Na2Y2HfS6 [C2/m] by DFT-r2SCAN => electron mass (along b) 0.52 m_e, electron mass (at 9° from the normal to the bc plane) 0.65 m_e, electron mass (at 9° from c) 1.1 m_e
FeC4O4·2H2O [R-3] by r²SCAN+U+rVV10 => electron mass (in the ab plane) 6.6 m_e, electron mass (along c) 4.7 m_e
Rb2AmP4O12 [I-4] by DFT-r2SCAN => electron mass (in the ab plane) 0.49 m_e, electron mass (along c) 0.53 m_e
Na2PbTeSe [Cmcm] by r²SCAN+rVV10 => electron mass (along a) 0.12 m_e, electron mass (along c) 0.18 m_e, electron mass (along b) 3.1 m_e
C6H8Li2O4 [P-1] by r²SCAN+rVV10 => electron mass (at 3° from a) 7.1 m_e, electron mass (at 8° from the normal to the ab plane) 33 m_e
Sr2FePuO6 [P21/c] by r²SCAN+U => electron mass (at 15° from [10−1]) 44 m_e
K2ReO3 [P63/mcm] by DFT-r2SCAN => electron mass (in the ab plane) 41 m_e, electron mass (along c) 12 m_e
MgGa2Cl8 [C2/c] by r²SCAN+rVV10 => electron mass (at 13° from c) 0.43 m_e, electron mass (along b) 0.55 m_e, electron mass (at 13° from the normal to the bc plane) 0.90 m_e
SrCaSn2O6 [Pmc21] by DFT-r2SCAN => electron mass (along c) 0.37 m_e, electron mass (along a) 0.41 m_e, electron mass (along b) 0.44 m_e
Co2As2O5 [P-1] by r²SCAN+U => electron mass (along a) 10 m_e
KBaFeO3 [Cmce] by r²SCAN+U => electron mass (along a) 13 m_e
KErIn2I6 [R3] by r²SCAN+rVV10 => electron mass (in the ab plane) 2.4 m_e, electron mass (along c) 1.6 m_e
C16H13N3S [P-1] by r²SCAN+rVV10 => electron mass (at 12° from [11−1]) 2.6 m_e, electron mass (at 6° from [1−1−1]) 7.5 m_e, electron mass (at 16° from [101]) 13 m_e
CeMoO4Br [Pc] by r²SCAN+U => electron mass (along c) 2.0 m_e, electron mass (along b) 6.2 m_e
KTlZnBr4 [P21/m] by r²SCAN+rVV10 => electron mass (at 6° from [10−1]) 0.67 m_e, electron mass (along b) 0.81 m_e, electron mass (at 9° from [101]) 1.6 m_e
C11H16N2O3 [P-1] by r²SCAN+rVV10 => electron mass (at 4° from a) 40 m_e